Computed values

Q: What does binary-encounter-Bethe (BEB) theory on G0W0 levels//ωB97X-D3(BJ) give for gaseous GeHF (name: fluorogermylene) (remark: this method missed its lab check)?
A: The total electron-impact ionization cross section at the peak is 4.98 Å².

Task: estimate the binary-encounter-Bethe (BEB) theory on G0W0 levels//ωB97X-D3(BJ) result for gaseous HfCl4(PH3) (name: tetrachloro(phosphine)hafnium) (remark: not checked against measurements).
Answer: total electron-impact ionization cross section at the peak 22.6 Å² and electron energy E_max at peak ionization cross section 66 eV

Q: What does binary-encounter-Bethe (BEB) theory on G0W0 levels//ωB97X-D3(BJ) give for gaseous AlMe2(OiPr) (name: isopropoxodimethylaluminium (DMAI)) (remark: this method missed its lab check)?
A: The total electron-impact ionization cross section at the peak is 20.1 Å².

Task: estimate the binary-encounter-Bethe (BEB) theory on G0W0 levels//ωB97X-D3(BJ) result for gaseous Si(NH3) (name: amminesilicon) (remark: this method missed its lab check).
Answer: total electron-impact ionization cross section at the peak 8.67 Å²

Task: estimate the binary-encounter-Bethe (BEB) theory on G0W0 levels//ωB97X-D3(BJ) result for gaseous SH(OiPr) (name: hydrido(isopropoxo)sulfur) (remark: this method missed its lab check).
Answer: total electron-impact ionization cross section at the peak 14.4 Å²

Q: What does binary-encounter-Bethe (BEB) theory on G0W0 levels//ωB97X-D3(BJ) give for gaseous Si(OMe)3(OEt) (name: ethoxytrimethoxysilane) (remark: this method missed its lab check)?
A: The total electron-impact ionization cross section at the peak is 24.4 Å².

Task: estimate the binary-encounter-Bethe (BEB) theory on Hartree-Fock orbitals with an ωB97M-V threshold result for gaseous SeHI (name: hydridoiodoselenium) (remark: this method missed its lab check).
Answer: total electron-impact ionization cross section at the peak 9.93 Å²

Task: estimate the binary-encounter-Bethe (BEB) theory on G0W0 levels//ωB97X-D3(BJ) result for gaseous CrOCl3 (name: trichlorooxochromium) (remark: not checked against measurements).
Answer: total electron-impact ionization cross section at the peak 14.4 Å² and electron energy E_max at peak ionization cross section 78 eV

Task: estimate the binary-encounter-Bethe (BEB) theory on Hartree-Fock orbitals with an ωB97M-V threshold result for gaseous AlH3 (name: aluminium trihydride) (remark: this method missed its lab check).
Answer: total electron-impact ionization cross section at the peak 4.81 Å²

Task: estimate the binary-encounter-Bethe (BEB) theory on G0W0 levels//ωB97X-D3(BJ) result for gaseous Si(NsBu2) (name: (di-sec-butylamido)silicon) (remark: this method missed its lab check).
Answer: total electron-impact ionization cross section at the peak 29.9 Å²

Q: What does binary-encounter-Bethe (BEB) theory on G0W0 levels//ωB97X-D3(BJ) give for gaseous RuH2F (name: fluorodihydridoruthenium) (remark: not checked against measurements; a species has a lower, rearranged form)?
A: The total electron-impact ionization cross section at the peak is 8.31 Å² and the electron energy E_max at peak ionization cross section is 83 eV.

Task: estimate the binary-encounter-Bethe (BEB) theory on G0W0 levels//ωB97X-D3(BJ) result for gaseous BFCl2 (name: dichlorofluoroborane) (remark: this method missed its lab check).
Answer: total electron-impact ionization cross section at the peak 8.85 Å²

Q: What does binary-encounter-Bethe (BEB) theory on G0W0 levels//ωB97X-D3(BJ) give for gaseous Zr(NMe2)2 (name: bis(dimethylamido)zirconium) (remark: not checked against measurements; a ground state's spin is unsure; spin-contaminated)?
A: The total electron-impact ionization cross section at the peak is 24.6 Å² and the electron energy E_max at peak ionization cross section is 66 eV.

Q: What does binary-encounter-Bethe (BEB) theory on G0W0 levels//ωB97X-D3(BJ) give for gaseous (CF3)2CO (name: hexafluoroacetone) (remark: this method missed its lab check)?
A: The total electron-impact ionization cross section at the peak is 12.4 Å².

Task: estimate the binary-encounter-Bethe (BEB) theory on G0W0 levels//ωB97X-D3(BJ) result for gaseous Mg(NH2)(NHtBu) (name: amido(tert-butylamido)magnesium) (remark: this method missed its lab check).
Answer: total electron-impact ionization cross section at the peak 20.6 Å²

Task: estimate the binary-encounter-Bethe (BEB) theory on G0W0 levels//ωB97X-D3(BJ) result for gaseous GeH2(CF3) (name: dihydrido(trifluoromethyl)germanium) (remark: this method missed its lab check).
Answer: total electron-impact ionization cross section at the peak 8.96 Å²

Task: estimate the binary-encounter-Bethe (BEB) theory on G0W0 levels//ωB97X-D3(BJ) result for gaseous GeMe(OMe)2 (name: dimethoxo(methyl)germanium) (remark: this method missed its lab check).
Answer: total electron-impact ionization cross section at the peak 16.4 Å²

Task: estimate the binary-encounter-Bethe (BEB) theory on G0W0 levels//ωB97X-D3(BJ) result for gaseous GeH2I2 (name: diiodogermane) (remark: this method missed its lab check).
Answer: total electron-impact ionization cross section at the peak 15.5 Å²

Q: What does binary-encounter-Bethe (BEB) theory on G0W0 levels//ωB97X-D3(BJ) give for gaseous AlFCl (name: chlorofluoroaluminium) (remark: this method missed its lab check)?
A: The total electron-impact ionization cross section at the peak is 7.23 Å².

Q: What does binary-encounter-Bethe (BEB) theory on Hartree-Fock orbitals with an ωB97M-V threshold give for gaseous SnF4(PH3) (name: tetrafluoro(phosphine)tin) (remark: this method missed its lab check)?
A: The total electron-impact ionization cross section at the peak is 10.1 Å².

Task: estimate the binary-encounter-Bethe (BEB) theory on G0W0 levels//ωB97X-D3(BJ) result for gaseous CaMe (name: methylcalcium) (remark: this method missed its lab check).
Answer: total electron-impact ionization cross section at the peak 9.18 Å²

Q: What does binary-encounter-Bethe (BEB) theory on G0W0 levels//ωB97X-D3(BJ) give for gaseous Ir(O2CH)2 (name: bis(formato)iridium) (remark: not checked against measurements)?
A: The total electron-impact ionization cross section at the peak is 16.9 Å² and the electron energy E_max at peak ionization cross section is 86 eV.

Q: What does binary-encounter-Bethe (BEB) theory on Hartree-Fock orbitals with an ωB97M-V threshold give for gaseous CoCp(C4H6) (name: (butadiene)(cyclopentadienyl)cobalt) (remark: not checked against measurements; its ionization threshold is unsure)?
A: The total electron-impact ionization cross section at the peak is 23.8 Å² and the electron energy E_max at peak ionization cross section is 82 eV.

Q: What does binary-encounter-Bethe (BEB) theory on G0W0 levels//ωB97X-D3(BJ) give for gaseous Ti(OMe)2 (name: dimethoxotitanium) (remark: not checked against measurements)?
A: The total electron-impact ionization cross section at the peak is 14.5 Å² and the electron energy E_max at peak ionization cross section is 80 eV.